First-principles data

Task: estimate the r²SCAN result for a Cd substitutional on Ag (CdAg) in CuAl2-type AgIn2 (dopant: Cd, 12.5%).
Answer: ⟨d_NN⟩ (dopant site, 10-fold coordination) 3.004 angstrom and volumetric strain based on volume per atom 1.249 %

Task: estimate the r²SCAN result for a Re substitutional on Pt (RePt) in orthorhombic PtSi (Pnma, no. 62) (1-in-16 replacement).
Answer: ⟨d_NN⟩ (dopant site, 10-fold coordination) 2.649 angstrom and volumetric strain based on volume per atom -0.407 %

Task: estimate the PBEsol result for Pb substituting for Al in Pt3Al (P4/mbm) (1 in 8) (remark: doubtful: the cells may differ in a second way, such as a distortion that only some of them made, so their differences needn't come from the stated change).
Answer: ⟨d_NN⟩ (dopant site, 10-fold coordination) 2.828 angstrom

Q: What does r²SCAN give for a P substitutional on In (PIn) in TlSe-type InGaTe2 (1-in-8 replacement) (remark: doubtful: the cell's symmetry or starting geometry may have kept it from a lower structure)?
A: The ⟨d_NN⟩ (dopant site, 10-fold coordination) is 3.417 angstrom and the volumetric strain based on volume per atom is -1.881 %.

Task: estimate the r²SCAN result for a Pb substitutional on Ag (PbAg) in LaAu10Ag2 (P-1, no. 2) (1-in-4 replacement).
Answer: ⟨d_NN⟩ (dopant site, 10-fold coordination) 3.103 angstrom and volumetric strain based on volume per atom 3.377 %